Relaxed structures from a DFT study of an ordered monolayer of the sulfonic acid C12H26O3S (R-SO3H → RSO3* + H*, R = dodecyl, H* on a surface anion) on bare α-Al2O3(0001)

They can include metastable forms, forms that only their symmetry keeps from distorting, and reference structures, such as a clean host or a free molecule. Many lattices were held, and may come from another functional. Learned potentials proposed many of the starting structures, and made any amorphous part.

A slab (16 Al, 12 C, 26 H, 27 O and 1 S atoms), relaxed in rev-vdW-DF2 with the first 10 atoms held:
82
Lattice="2.6948 7.7793 0 -4.4914 1.5559 0 0 0 42" pbc="T T F"
Al -4.49 1.556 1
Al -0.897 4.668 1
O -1.574 0.59 1.137
O -3.192 2.625 1.137
O -0.621 3.009 1.137
O -2.472 5.258 1.137
O 0.401 5.737 1.137
O -1.519 7.677 1.137
Al -3.592 4.149 2.002
Al 0.001 7.261 2.002
Al -1.794 2.076 2.3
Al -2.694 6.74 2.302
O -0.217 1.618 3.296
O -2.195 3.666 3.3
O 0.614 4.048 3.3
O -1.109 6.289 3.297
O 1.403 6.781 3.304
O -0.279 8.712 3.307
Al -4.49 1.557 4.182
Al -0.901 4.669 4.197
Al -3.587 4.159 4.633
Al 0.005 7.25 4.625
O -1.387 0.488 5.527
O -3.402 2.521 5.515
O -0.621 3.2 5.497
O -2.271 5.147 5.494
O 0.23 5.634 5.523
O -1.512 7.869 5.517
Al -1.825 2.105 6.448
Al -2.691 6.702 6.524
Al -0.879 4.629 6.802
Al -1.772 9.299 6.771
O -2.018 3.527 7.648
O -2.932 1.12 7.66
O 0.645 4.205 7.655
O -1.294 6.152 7.711
O 1.602 6.676 7.7
O -0.348 1.536 7.751
Al 0.004 7.227 7.912
Al -3.469 4.202 8.288
H -0.845 1.356 8.627
O -3.587 4.026 10.062
O -1.185 1.197 10.189
H -1.352 3.861 10.905
S -0.16 1.87 11.008
C -0.874 3.325 11.741
H 0.984 4.434 11.78
O -4.017 2.623 12.023
H -0.969 6.011 12.117
H -1.677 2.956 12.4
C 0.152 4.191 12.465
H 1.328 6.673 12.918
C -0.487 5.489 12.967
H 0.585 3.629 13.312
H -0.591 8.254 13.272
C 0.518 6.431 13.631
H -1.301 5.251 13.677
H -1.008 1.126 14.128
C -0.126 7.727 14.126
H -2.957 2.705 14.464
H 1.002 5.908 14.48
C -1.836 0.888 14.821
H -0.953 7.483 14.821
C -2.481 2.184 15.318
H -0.659 3.351 15.314
H -2.588 4.956 15.643
H 1.33 8.141 15.676
H -3.306 1.942 16.016
C -1.492 3.122 16.008
C -2.115 4.431 16.497
H -0.283 5.582 16.462
H -2.172 7.211 16.804
H -1.028 2.598 16.866
H -2.938 4.205 17.202
C -1.107 5.364 17.169
H 0.146 7.83 17.643
C -1.71 6.681 17.658
H -0.639 4.838 18.024
C -0.682 7.592 18.331
H -2.535 6.467 18.361
H -1.133 8.543 18.657
H -0.245 7.105 19.218
